| formula | symmetry | case | method | mean IS (vs. SmPd3 source) [mm/s] |
|---|---|---|---|---|
| triclinic BaSrGdNbO6 | #2 | Mössbauer hyperfine parameters of 155Gd | DFT-r2SCAN | 0.44 |
| rhombohedral GdNi3 | #166 | Mössbauer hyperfine parameters of 155Gd | DFT-r2SCAN | 0.09 |